Calculated properties

With rVV10, we obtain for GeSbTe<sub>3</sub> (P2<sub>1</sub>/m, #11) (remark: doubtful) a density of states within about 0.2 eV of the Fermi level of 0.636 states/eV per atom. With DFT (r2SCAN), we obtain for a (001) slab of TaMo<sub>2</sub>Si<sub>6</sub> (C2/m, #12) (d<sub>slab</sub> = 9.0 Å) a density of states within about 0.2 eV of the Fermi level of 0.476 states/eV per atom. With optB88-vdW, we obtain for Ir3Rh5 (P4/mmm) a density of states within about 0.2 eV of the Fermi level of 1.123 states/eV per atom. Calculations on delafossite RhPdO<sub>2</sub> with rev-vdW-DF2 yield a density of states within about 0.2 eV of the Fermi level of 0.172 states/eV per atom and a mean Fermi velocity of 5.122 10⁵ m/s.